Simulation summary

Formula & Case & Functional & Remark & Result \\
\hline
monoclinic zirconia & (Nb_{Zr}–F_{i}) defect complex, charge -1, spin 1/2, about C1 symmetry, nucleus: Zr with 7 O at 2.05 to 2.30 Å, 3.38 Å from the atom with the most spin & HSE06 & - & net spin on the atom (in its Voronoi cell) 0.003 electrons; net s spin on the atom (in its PAW sphere) 0.001 electrons; net d spin on the atom (in its PAW sphere) 0.002 electrons \\
Ce-doped rutile GeO2 (P42/mnm) with 6.25% of the Ge sites substituted (2.2×10²¹ cm⁻³) & neutral dopants repeated periodically, r2SCAN lattice constants of the undoped host, site symmetry mmm (D2h), SOC neglected & r2SCAN & the same calculation in HSE06 missed its lab check; another form is close in energy, and other methods may prefer it; other states lie between the host-like edges & calculated change in the band gap on doping (between the host-like band edges) 0.361 eV \\
non-crystalline In-Zn oxide of metal composition In:Zn = 1:2 & O atom (bonded to 1 In and 3 Zn; 3.18 Å from the defect) (the lower in coupling of 2 such) at an O vacancy holding one H (charge -1; as H on metal; the missing O was bonded to 3 In and 2 Zn; nearest metals In at 1.8 Å, Zn at 2.1 Å, In at 2.3 Å, In at 2.8 Å and Zn at 2.9 Å) & HSE06 on r²SCAN geometries & such values missed their lab check; a learned potential made the glass; it may ionize in a larger cell; metals trap two of the electrons, and in HSE06 such forms are almost never as stable as charge +1 & quadrupole coupling C_Q of ¹⁷O -2.04 MHz \\
H transfer to the surface (SiH3Cl* → SiH2Cl* + H*) on the Si-terminated CoSi2(111) slab with a preadsorbed Co layer of 5.4 atoms nm⁻² & lateral cell area: 1.12 nm² & harmonic transition-state theory on r²SCAN+rVV10//rev-vdW-DF2 & the same calculation in rev-vdW-DF2 missed its lab check on clean surfaces' barriers; may include the slab's own magnetism; an adsorbed state may be short-lived; it may split as it lands; DFT didn't follow the whole path & log10 of the forward rate constant in s⁻¹ (200 °C) 12.7; log10 of the forward rate constant in s⁻¹ (300 °C) 12.7; log10 of the forward rate constant in s⁻¹ (400 °C) 12.8 \\
Cl transfer to the surface (AlCl3* → AlCl2* + Cl*) on the Al-terminated RuAl(100) slab with a preadsorbed F layer of 13.0 atoms nm⁻² & lateral cell area: 1.07 nm² & harmonic transition-state theory on optB88-vdW//rev-vdW-DF2 & the same calculation in rev-vdW-DF2 missed its lab check on clean surfaces' barriers; the surface itself rearranges; the layer rearranges into a higher form than its reference, and a lower one may exist; the barrier may be too high, as the path starts above the reactants' lowest state; the saddle has no imaginary mode on a rigid slab; may be too fast, as any rise to the separated fragments isn't counted & log10 of the forward rate constant in s⁻¹ (200 °C) 7.8; log10 of the forward rate constant in s⁻¹ (300 °C) 8.5; log10 of the forward rate constant in s⁻¹ (400 °C) 9.0 \\
N diffusion along the coincidence interface of Mo(110) with bcc Ta(110) & 9:8 interface supercell, azimuthal rotation 19.5°, misfit strain of 1.1% and 1.1% taken up by Ta & PBEsol & the same calculation in r2SCAN missed its lab check; an idealized interface; an atom of the conductor has entered the other material & energy of the substitutional N above the most stable state of N there 1.24 eV \\
SiH3SiH2/Si-terminated Mo3Si(110) with an F precoverage of 14.8 nm⁻² & lateral cell area: 1.35 nm² & rev-vdW-DF2 & the surface itself rearranges; the layer rearranges into a higher form than its reference, and a lower one may exist; the layer has a lower arrangement that the search missed; may include a further rebuilding of the surface & shortest bond from adsorbate Si to surface Si 2.30 Å; shortest bond from adsorbate Si to surface Mo 2.76 Å; shortest bond from adsorbate H to surface Mo 1.92 Å; longest Si-H bond length within the adsorbate 1.57 Å; Si-Si bond length within the adsorbate 2.36 Å \\
hydrogen-terminated Ge(001)-2×1 surface & reaction SiHCl3(g) + H* → SiHCl2* + HCl(g) (exchange with a surface group; the molecule's Si atom gives one of its own H atoms to the leaving group, and takes the surface's) at a surface Sn atom next to Ge, lateral cell area of 2.56 nm² & RPBE//r²SCAN+rVV10 & not checked against measurements & activation barrier (from an intermediate) 2.05 eV; transition-state energy (relative to the separated reactants) 2.13 eV; reverse barrier (from the adsorbed products) 1.27 eV; overall barrier (largest rise from any state to a later one, desorption included) 2.13 eV \\
Si(110), with one H on each top Si atom, then modified (added HCl: 2.4 per nm²) & recoil ejection of H from the surface, kick along the outward normal to the H atom, which has 1 H-Si bond to the surface and is outermost, 1.25 nm² cell at 0 K & r2SCAN & - & length of its H-Si bond to the surface (before the kick) 1.48 Å; Bader charge of the kicked H (before the kick) -0.61 e \\
non-crystalline In-Ga oxide of metal composition In:Ga = 1:5 & Ga atom (bonded to 4 O; to 5 O without the defect; 2.17 Å from the defect) at an O vacancy (charge 0; the missing O was bonded to 3 Ga; nearest metals Ga at 1.7 Å, Ga at 2.2 Å, Ga at 2.2 Å, Ga at 3.4 Å and Ga at 3.5 Å) & r2SCAN & such values missed their lab check; a learned potential made the glass; includes a lasting rearrangement of the glass & quadrupole coupling C_Q of ⁷¹Ga -18.3 MHz; field-gradient asymmetry η 0.58 \\
A-type lanthanum oxide & (V_{O}–H_{i}) defect complex, charge -3, spin 1, on the O site with 4 La at a mean 2.39 Å, about C3v symmetry, nucleus: O with 4 La at 2.34 to 2.43 Å, 2.39 Å from the atom with the most spin, mean of 6 alike & r²SCAN on HSE06 geometries & not fully relaxed & quadrupole coupling eQVzz/h of ¹⁷O 0.64 MHz; net spin on the atom (in its Voronoi cell) 0.045 electrons \\
amorphous indium gallium zinc oxide with an atomic ratio of In:Ga:Zn = 1:1:4 & O atom (bonded to 4 Zn; 2.89 Å from the defect) at an O vacancy holding two H (charge +2; as one H on metal and a hydroxyl; the missing O was bonded to 1 In, 1 Ga and 2 Zn; nearest metals Ga at 1.9 Å, Zn at 2.0 Å, In at 2.6 Å, Ga at 3.3 Å and Zn at 3.5 Å) & r2SCAN & such values missed their lab check; a learned potential made the glass; the structure isn't a minimum in HSE06 & quadrupole coupling C_Q of ¹⁷O 3.46 MHz; field-gradient asymmetry η 0.51 \\
an N vacancy with added 2 H near the interface of Al2O3 on Al0.25Ga0.75N(0001) & 1.5 Å into the Al0.25Ga0.75N from interface 1, the Ga face, (0001), of Al0.25Ga0.75N against Al2O3 & r2SCAN & one site in one model; a metastable level in HSE06; the same calculation in HSE06 missed its lab check & transition level above valence band of Al0.25Ga0.75N (+1/0) 2.71 eV; transition level above valence band of Al0.25Ga0.75N (0/-1) 2.16 eV \\
rearranged amorphous Si3N4 with F and NH & one impact of a neutral 50 eV Ar atom, θ = 0° from the surface normal, impact parameter b = 0.33 Å (H, depth 1.0 Å) and 0.78 Å (N, depth 1.8 Å), T_slab = 0 K, depth = 0 at the topmost host atom, negative above & r²SCAN molecular dynamics & one trajectory, not a mean; a learned potential made the glass & kinetic energy of the projectile (at 24 fs) 22.63 eV; kinetic energy of the projectile (at 30.1 fs) 20.11 eV; kinetic energy of the projectile (at 44.2 fs) 9.87 eV; kinetic energy of the projectile (at 77.4 fs) 1.56 eV; kinetic energy of the projectile (at 198.6 fs) 0.40 eV; kinetic energy of the projectile (at 279.6 fs) 0.24 eV \\
β-silicon carbide & point defect Ga_{Si}, total magnetic moment 1 μB for q = 0 and 0 μB for q = -1 & HSE06 + one-dimensional multiphonon theory & other routes probably dominate; such values missed their lab check badly, and real capture can be far faster & direct multiphonon capture cross-section at 300 K (electron capture at charge 0) 3.1e-24 cm²; direct multiphonon capture cross-section at 450 K (electron capture at charge 0) 2.8e-23 cm²; direct multiphonon capture coefficient at 300 K (electron capture at charge 0) 6.5e-17 cm³/s; activation energy of the capture cross-section near 300 K (electron capture at charge 0) 0.11 eV \\
gas-phase proton-transfer reaction W(CH3O)Br4 + CH3OH → W(CH3O)2Br3 + HBr & - & PBE0-D3(BJ)//ωB97X-D3(BJ) & the same calculation in ωB97M-V missed its lab check on activation energies; strong spin-orbit coupling is left out & activation enthalpy at 298 K (from separated reactants, doublet path) -20.0 kJ/mol \\